DFT results

rev-vdW-DF2 predicts that In3GaSb4 (P-43m, cubic) has an average volume per atom of 35 A^3/atom. DFT-PBEsol predicts that PtCu2 (P2_1/m, monoclinic) has an average volume per atom of 13 A^3/atom. PET-OMat-S (machine-learned potential) predicts that In2B4N3P3 (Cm) has an average volume per atom of 12 A^3/atom. DFT-PBEsol gives SnGeTe2(010) surface (Cm, monoclinic) (4.3 Å thin film) a VBM depth below vacuum of 4.4 eV. revPBE predicts that Al3PAs2(010) surface (Cc, monoclinic) (6.0 Å thin film) has a VBM depth below vacuum of 5.3 eV. DFT-PBE gives a two-dimensional (2D) nanosheet of CdHgZn2Cl8 a mixing enthalpy ΔH_mix with respect to CdZnCl4 and HgZnCl4 in the same 2D structure of 0.678 meV per atom. DFT (LDA) predicts that the (10-10) facet of ZrN (zirconium(III) nitride) (P6_3/mmc, hexagonal) (10.9 Å thin film) has a D(E) averaged from about 0.2 eV below to about 0.2 eV above EF of 0.394 states/eV per atom. DFT (LDA) gives a two-dimensional (2D) nanosheet of CuPbO2 (P4mm, tetragonal) (1-layer) (remark: doubtful) an E_vac − EF of 5.8 eV. PBE+D3 gives a two-dimensional (2D) nanosheet of AuBr (aurous bromide) (P4_2/ncm, tetragonal) (thickness of 4 layers) a VBM depth below vacuum of 5.0 eV. DFT-PBE predicts that Mg2SnZnO4(110) surface (I4mm, tetragonal) (6.5 Å thin film) (remark: doubtful: it includes the strain energy of another functional's geometry) has a surface energy per unit area of 0.5 J m-2. DFT-r2SCAN gives GaAlP2(11-20) surface (P3m1, trigonal) (3.9 Å thin film) (remark: doubtful: it includes the strain energy of another functional's geometry) a surface energy per unit area of 0.7 J m-2. r2SCAN+D4 predicts that In2AlGaS2Se2 (Pm, monoclinic) has a directional harmonic mean hole mass ⟨1/mh*⟩⁻¹ of 0.363 m0. optB86b-vdW gives a neutral Mo self-interstitial in WMo3S8 (Pmm2, orthorhombic) (periodic cell with 24 atoms) (remark: doubtful) a net μ_spin per cell of 0.002 μB. DFT (LDA) gives a neutral Mg vacancy in a sheet of MgI2 (magnesium diiodide) (periodic cell with 36 atoms) (remark: doubtful: the moment doesn't fit the electron count, so bands are partly filled on this k-mesh) a net μ_spin per cell of 1.815 μB and a maximum site-projected spin moment of 0.126 μB. DFT-PBEsol predicts that Sr2HfZrO6 (R3m, rhombohedral) has a calculated band gap of 3.7 eV. DFT-r2SCAN predicts that a neutral As vacancy in zinc-blende aluminium arsenide (periodic cell with 32 atoms) (remark: doubtful) has a net μ_spin per cell of 1 μB.